Simulation summary

InGaSb2 in Cm
functional: r2SCAN+D3(BJ)-ATM
average DOS within approximately ±0.2 eV of the Fermi level: 0.362 states/eV per atom

VSe$_2$ in No. 164, two-dimensional crystal, 3-layer stack
functional: rev-vdW-DF2
average DOS within approximately ±0.2 eV of the Fermi level: 0.794 states/eV per atom

Pb$_4$InTe$_5$ (110) surface in No. 139, 9.6-Å-thick slab
functional: DFT-PBE
average DOS within approximately ±0.2 eV of the Fermi level: 0.213 states/eV per atom

W2Mo in Fmmm, (010) surface, 6.7 Å film
functional: DFT-PBEsol
average DOS within approximately ±0.2 eV of the Fermi level: 0.973 states/eV per atom

YN, (001) film, about 15 Å thick, with Ti for the outermost Y
functional: DFT-PBEsol
average DOS within approximately ±0.2 eV of the Fermi level: 0.311 states/eV per atom

δ-HfN (001) surface, 13.6-Å-thick slab
functional: DFT-PBEsol
average DOS within approximately ±0.2 eV of the Fermi level: 0.272 states/eV per atom

GaMn$_3$ (0001) surface in No. 194, 6.1-Å-thick slab
functional: DFT (LDA)
average DOS within approximately ±0.2 eV of the Fermi level: 1.396 states/eV per atom
spin polarization near E$_F$: 15.27 %
highest spin magnetic moment among all atomic sites: 0.285 Bohr magnetons

VTa$_2$C$_3$ (010) surface in No. 71, 6.5-Å-thick slab
functional: DFT-r2SCAN
average DOS within approximately ±0.2 eV of the Fermi level: 0.440 states/eV per atom

Heusler LiPd2Ga in Fm-3m, (110) surface, 6.3 Å film
functional: DFT (LDA)
remark: doubtful
average DOS within approximately ±0.2 eV of the Fermi level: 0.267 states/eV per atom

cubic ZrN (001) surface, 20.4-Å-thick slab
functional: DFT-PBE
average DOS within approximately ±0.2 eV of the Fermi level: 0.347 states/eV per atom

rutile VO$_2$ (001) surface in No. 136, 7.0-Å-thick slab
functional: WC
average DOS within approximately ±0.2 eV of the Fermi level: 0.440 states/eV per atom
spin polarization near E$_F$: 91.68 %
highest spin magnetic moment among all atomic sites: 0.917 Bohr magnetons

AgAu$_2$ in No. 71
functional: DFT (LDA)
average DOS within approximately ±0.2 eV of the Fermi level: 0.275 states/eV per atom
average electron speed at the Fermi level: 11.59 10⁵ m/s